First-principles data

Calculations on neutral antisite Mo on the Li sublattice (MoLi) in monoclinic F$_{5}$Li$_{2}$MoO [Cm] (27-atom supercell, referenced to the pure elements) with PBEsol yield a formation energy of 5.53 eV.
With PBEsol, we obtain for a neutral vacancy on the I sublattice (VI) (4-fold site) in rhombohedral I$_{6}$In$_{2}$KY [R3] (30 atoms/cell) a net spin moment of the cell of 1 μB and a largest spin moment on one atom of 0.275 μB.
With PET-MAD-S 1.6 (machine-learned potential), we obtain for TaNb5W2 [I4/mmm] a lowest optical phonon at the zone centre (negative if imaginary) of 90.65 cm⁻¹.
Calculations on tetragonal AsHgPd$_{5}$ [P4/mmm] with r2SCAN+rVV10 yield a density of states within about 0.4 eV of the Fermi level of 0.393 states/eV per atom.
Calculations on half-Heusler BiHoNi with PBEsol yield a magnetic moment of 1.27 μB/atom.
Calculations on the (311) surface of VRh3 [Pm-3m] (6.8 Å film) with PBEsol yield a work function of 4.54 eV.
With HISS, we obtain for an ultrathin sheet of monoclinic Br$_{4}$MgPb [P2/m] (2 layers thick) an ionization potential of 7.54 eV.
With TM, we obtain for tetragonal FeZr$_{3}$ [P4/mmm] a density of states within about 0.2 eV of the Fermi level of 1.019 states/eV per atom, a mean Fermi velocity of 3.299 10⁵ m/s, a spin polarisation near the Fermi level of 3.21 % and a largest spin moment on one atom of 0.963 μB.
With Stillinger-Weber (force field), we obtain for monoclinic S$_{5}$TeZn$_{6}$ [C2] a lowest optical phonon at the zone centre (negative if imaginary) of 94.54 cm⁻¹.
With r2SCAN, we obtain for MnNi5AlGa [Fmm2] a magnetic moment of 0.62 μB/atom.
Calculations on Co substituting for Zn (site 1 of 2) in Zn3V2O8 [Cmce] (1 in 6) with r2SCAN yield a net spin moment of the cell of 3 μB and a largest spin moment on one atom of 2.598 μB.
Calculations on a neutral O interstitial in CoCrFeO4 [Imma] (28-atom cell) with PBEsol (remark: not the ground state) yield a density of states within about 0.4 eV of the Fermi level of 0.547 states/eV per atom, a spin polarisation near the Fermi level of -50.87 %, a net spin moment of the cell of 28 μB and a largest spin moment on one atom of 3.312 μB.
Calculations on the (100) facet of tetragonal BCoLaN [P4/nmm] (thickness t = 12.9 Å) with HSE06 yield a calculated band gap of 0.00 eV.
With PBEsol, we obtain for rhombohedral BiC$_{3}$Ti$_{4}$ [R$\bar{3}$m] (remark: doubtful: the average over energy may be far from the value at the Fermi level itself, and can even change the other way) a density of states within about 0.4 eV of the Fermi level of 0.557 states/eV per atom.
Calculations on a (100)-oriented slab of AsRhV (around 12 angstroms thick, outermost arsenic swapped out for bismuth) with r2SCAN yield a density of states within about 0.2 eV of the Fermi level of 0.654 states/eV per atom, a spin polarisation near the Fermi level of 9.46 % and a largest spin moment on one atom of 1.863 μB.
Calculations on KHBr2 [P63/mmc] with HSEsol yield a calculated band gap of 5.58 eV.
With HSE06, we obtain for the (110) surface of Sc5RhAu4 [P4/mmm] (7.0 Å film) (remark: doubtful: it includes the strain energy of another functional's geometry) a surface energy of 1.24 J/m2.
With v2-sregTM, we obtain for neutral H at an interstitial site (H$_{\mathrm{i}}$) in orthorhombic Ga$_{3}$Sr$_{2}$ [Cmcm] (50 atoms/cell) a density of states within about 0.4 eV of the Fermi level of 0.585 states/eV per atom.
With HSEsol, we obtain for the (101) facet of tetragonal AgLuTe$_{2}$ [P$\bar{4}$2$_{1}$m] (thickness t = 7.7 Å) an electron affinity of 3.69 eV.
With LDA, we obtain for the (110) facet of orthorhombic La$_{4}$SSbSe$_{2}$ [Imma] (thickness t = 9.1 Å) (remark: doubtful: it includes the strain energy of another functional's geometry) a surface energy of 0.63 J/m2.
Calculations on the (110) facet of tetragonal Ni$_{3}$RuY$_{4}$ [P4/mmm] (thickness t = 11.8 Å) with SOGGA yield a density of states within about 0.2 eV of the Fermi level of 0.739 states/eV per atom.
Calculations on the (001) facet of tetragonal Cs$_{2}$F$_{4}$V [I4/mmm] (thickness t = 21.9 Å) with r2SCAN (remark: not the ground state) yield a magnetic moment of 0.43 μB/atom.
Calculations on an ultrathin sheet of monoclinic B$_{7}$N$_{4}$P$_{3}$ [Cm] (1-layer) with HSE06+D3 yield a calculated band gap of 2.13 eV.
With r2SCAN, we obtain for a neutral vacancy on the Cu sublattice (VCu) in tetragonal Cu$_{2}$MgPd$_{9}$ [P4/mmm] (48 atoms/cell) a mean outward shift of the defect site's first shell of neighbours of -0.017 Å and a largest shift of a host atom of 0.023 Å.